DFT results

Within ωB97M-V//ωB97X-D3(BJ), gaseous Rh (name: rhodium atom) (remark: not checked against measurements; a ground state's spin is unsure; an atom's spin-orbit lowering may be too small) is found to have an adiabatic electron affinity of 1.00 eV.
Within LC-ωPBE-D3(BJ)/SMD//B3LYP-D4, the aqueous cleavage of the Hf-O bond of Hf(OH)3-OY(OH)2(H2O) (a cluster model of doped or mixed HfO2) by acid hydrolysis with H3O⁺ (3 further explicit waters, etchant at 1 mol/L, hydrolysis) (remark: this method missed its lab check; the change with temperature is unreliable; the metal has fewer neighbors than in many solids, so may react far more easily than its film; the metal may hold too few waters; ωB97M-V's barriers on metals are below measured ones; forms with a further bridge, which can be much lower, were left out) is found to have a log10 of the Eyring rate per bond in s⁻¹ (80 °C, 1 mol/L of etchant) of 7.2 and a log10 of the Eyring rate per bond in s⁻¹ (160 °C, 1 mol/L of etchant) of 8.4.
Within HSE06, C on O's site in α-quartz SiO2 (P3221) (charge +1, spin 1/2, about C1 symmetry, nucleus: O with 2 Si at 1.61 Å, 2.84 Å from the atom with the most spin) (remark: this charge is never the stable one) is found to have a principal ¹⁷O hyperfine value (smallest in size) of -5.67 MHz, a principal ¹⁷O hyperfine value (middle in size) of -5.78 MHz, a principal ¹⁷O hyperfine value (largest in size) of -17.1 MHz and a core-polarization part of the isotropic ¹⁷O hyperfine coupling of 2.78 MHz.
Within r2SCAN, interstitial H in non-crystalline In₂O₃ (charge +1, as a hydroxyl whose O is bonded to In at 2.22 Å, In at 2.30 Å, In at 2.44 Å, with the next O 2.5 Å from H) (remark: a learned potential made the glass; this method's wavenumbers just missed their lab check) is found to have a harmonic O-H stretch wavenumber of 3760 cm-1, a O-H bond length of 0.966 Å and a Bader charge of H of 0.60 e.